In3PAs2 (space group Imm2) | GFN1-xTB (tight binding) | G_VRH: 17.27 GPa | VRH Young's modulus: 47.10 GPa | Voigt-Reuss-Hill Poisson ratio ν_VRH: 0.363 | Vickers hardness predicted by an empirical model: 2.608 GPa | v_L (polycrystal): 3.905 km s⁻¹ | transverse acoustic velocity v_T in polycrystalline form: 1.808 km s⁻¹
HfTi2Rh2NiAl3 (space group Amm2) | MACE-MPA-0 (machine-learned potential) | G_VRH: 60.13 GPa | VRH Young's modulus: 159.4 GPa | Voigt-Reuss-Hill Poisson ratio ν_VRH: 0.326 | v_L (polycrystal): 5.596 km s⁻¹ | transverse acoustic velocity v_T in polycrystalline form: 2.844 km s⁻¹ | θ_D^el: 381.6 K
Ta5Zr (space group Cmmm) | PET-OMat-S (machine-learned potential) | G_VRH: 30.63 GPa | VRH Young's modulus: 86.24 GPa | Voigt-Reuss-Hill Poisson ratio ν_VRH: 0.408 | v_L (polycrystal): 3.683 km s⁻¹ | transverse acoustic velocity v_T in polycrystalline form: 1.452 km s⁻¹ | θ_D^el: 183.7 K
BaAs (space group P-6m2) | LDA | G_VRH: 17.39 GPa | VRH Young's modulus: 45.35 GPa | C11: 71.36 GPa | C12: 44.69 GPa | C13: 17.59 GPa | C33: 56.05 GPa
ScSbGa2O6 (space group Pcc2) | MACE-MPA-0+D3(BJ) (machine-learned potential) | G_VRH: 26.27 GPa | VRH Young's modulus: 72.27 GPa | ω_max(Γ) of the simulation cell: 675.3 cm^-1 | Voigt-Reuss-Hill Poisson ratio ν_VRH: 0.376 | v_L (polycrystal): 5.014 km s⁻¹ | transverse acoustic velocity v_T in polycrystalline form: 2.238 km s⁻¹
SrCaSn2Te2S2 (space group P2/m) | PET-OMat-S (machine-learned potential) | G_VRH: 24.26 GPa | VRH Young's modulus: 61.09 GPa | ω_max(Γ) of the simulation cell: 211.6 cm^-1 | Voigt-Reuss-Hill Poisson ratio ν_VRH: 0.259 | v_L (polycrystal): 4.015 km s⁻¹ | transverse acoustic velocity v_T in polycrystalline form: 2.289 km s⁻¹
PtRh2Cd (space group Cmmm) | PET-MAD-S 1.6 (machine-learned potential) | G_VRH: 81.26 GPa | VRH Young's modulus: 214.6 GPa | Voigt-Reuss-Hill Poisson ratio ν_VRH: 0.320 | v_L (polycrystal): 4.688 km s⁻¹ | transverse acoustic velocity v_T in polycrystalline form: 2.410 km s⁻¹ | θ_D^el: 324.2 K
GaAl2B2N5 (space group Cm) | PET-MAD-S 1.6 (machine-learned potential) | G_VRH: 165.6 GPa | VRH Young's modulus: 407.3 GPa | Voigt-Reuss-Hill Poisson ratio ν_VRH: 0.230 | Vickers hardness predicted by an empirical model: 25.00 GPa | v_L (polycrystal): 10.66 km s⁻¹ | transverse acoustic velocity v_T in polycrystalline form: 6.315 km s⁻¹
Ti4Ga3Si5 (space group Cm) | PET-OMat-S (machine-learned potential) | G_VRH: 84.27 GPa | VRH Young's modulus: 203.1 GPa | Voigt-Reuss-Hill Poisson ratio ν_VRH: 0.205 | v_L (polycrystal): 6.759 km s⁻¹ | transverse acoustic velocity v_T in polycrystalline form: 4.117 km s⁻¹ | θ_D^el: 548.3 K
Na2ZnO2 (space group I4/mmm) | LDA | G_VRH: 24.75 GPa | VRH Young's modulus: 65.68 GPa | C11: 98.03 GPa | C12: 34.87 GPa | C13: 29.79 GPa
Hf2Nb4CN5 (space group P3m1) | PET-MAD-S 1.6 (machine-learned potential) | G_VRH: 113.3 GPa | VRH Young's modulus: 294.0 GPa | C11: 384.1 GPa | C12: 150.6 GPa | C13: 187.7 GPa | C33: 355.8 GPa
Al2Se2S (space group Cm) | PET-MAD-S 1.6+D3(BJ) (machine-learned potential) | G_VRH: 24.75 GPa | VRH Young's modulus: 62.80 GPa | ω_max(Γ) of the simulation cell: 501.3 cm^-1 | mixing energy relative to Al2Se3 and Al2S3 in the P3m1 structure: 6.769 meV per atom | Voigt-Reuss-Hill Poisson ratio ν_VRH: 0.269
BaSrBiI (space group R3m) | PET-OMat-S (machine-learned potential) | G_VRH: 10.34 GPa | VRH Young's modulus: 26.11 GPa | C11: 36.20 GPa | C12: 12.92 GPa | C13: 11.07 GPa | C33: 25.17 GPa
CsKTe (space group F-43m) | PET-OMat-S+D3(BJ) (machine-learned potential) | G_VRH: 4.17 GPa | VRH Young's modulus: 11.26 GPa | C11: 20.06 GPa | C12: 8.76 GPa | C44: 3.40 GPa | Voigt-Reuss-Hill Poisson ratio ν_VRH: 0.350
CrRh4CuGa2 (space group P4/mmm) | PET-OMat-S (machine-learned potential) | G_VRH: 69.75 GPa | VRH Young's modulus: 186.8 GPa | C11: 314.4 GPa | C12: 96.51 GPa | C13: 168.7 GPa | C33: 240.2 GPa
Sr2PdSe (space group R-3m) | MACE-MPA-0 (machine-learned potential) | G_VRH: 19.29 GPa | VRH Young's modulus: 48.60 GPa | C11: 58.55 GPa | C12: 18.19 GPa | C13: 23.66 GPa | C33: 55.46 GPa